Formula & Case & Theory & Remark & log10 θ_eq of the intact molecule at 250 °C, neglecting reactions \\
\hline
amorphous SiO2 with 4.1 OH per nm² & (cyclopentadienyl)indium adsorbed on a full inhibitor layer of (dimethylamino)trimethylsilane (bound by SiMe3(NMe2) + H* → SiC3H9* + C2H7N; 2.8 per nm²), less one molecule per cell,, 1.45 nm² cell, gas at 10 Pa & transition-state theory on ωB97M-V//r2SCAN+rVV10 & not checked against measurements; one patch of a glass that a learned potential made; the slab has a lower form; with estimated vibrations & -6.5 \\